crystal  space group  case  theory  result
TaAg  P4/mmm  -  DFT-HSE06  calculated band gap 0.00 eV
MgSO4  Cmcm  -  DFT-r2SCAN  elastic Debye temperature 647.0 K
Cs2KRbAu2P2  Pm  -  GW (G0W0@r²SCAN)  calculated smallest direct gap 1.741 eV
TaMoRhPt  Pmmm  -  rev-vdW-DF2  energy of formation -0.49 eV per atom
MgZnTe2  R3m  biaxial ε_∥ = +0.75%, (0001) plane  DFT-PBEsol  volume 30.8 Å³ per atom
PdZn5  P-62m  -  BEEF-vdW  density of states within about 0.2 eV of the Fermi level 0.260 states/eV per atom
Nb2Mo4RuPt  Pmmm  -  PET-OMat-S (machine-learned potential)  volume 16.1 Å³ per atom
Na2PbCdCl6  R3  +1% uniaxial strain parallel to [1-100]  DFT-r2SCAN  energy relative to the unstrained cell 0.195 meV/atom; uniaxial stress, positive in tension 0.238 GPa